Compound; Space group; System; Method; Remark; Result
Cd6HgS3Te4; R3m; neutral S vacancy (site 3 of 3), 42-atom cell, from the pure elements; DFT (LDA); doubtful: it includes the strain energy of another functional's geometry; E_form 3.23 eV
La₃As₂S(101̄0) surface; P3̄m1; 11.1 Å film; PET-MAD-S 1.6 (machine-learned potential); -; specific surface energy 1.59 J/m²
tantalum tungsten oxide (Ta₂W₂O₁₁); R3̄m; Zr_Ta defect, 1 in 4; HSE06+D3(BJ); -; "calculated widest DOS gap near the Fermi level E_F 3.838 eV; calculated energy gap between occupied and unoccupied states 0.000 eV; total magnetic moment per cell 1 μB; maximum atom-resolved spin moment 0.322 μB"
CaZn4Al2; I4/mmm; (101) surface, 8.2 Å film; DFT-PBEsol; doubtful; density of states within about 0.2 eV of the Fermi energy 0.423 states/eV per atom
intermetallic Ag₂La₄HgSn; Pmmm; Pb_Sn defect, 1 in 4; r²SCAN+rVV10+SOC; doubtful: it includes the strain energy of another functional's geometry; substitution energy E_sub 0.23 eV
hafnium titanium bismuth antimonide (Hf₂Ti₂BiSb); I4mm; (100)-oriented surface, 5.9 Å film; DFT-PBEsol; -; calculated bandgap 0.00 eV
intermetallic Pt₅Ni₄(100) surface; C2/m; 8.0 Å film; r²SCAN+rVV10; -; vacuum work function 4.67 eV
intermetallic BaAu₃In₃; Pmmn; -; r²SCAN+D3(BJ)-ATM; -; calculated bandgap 0.00 eV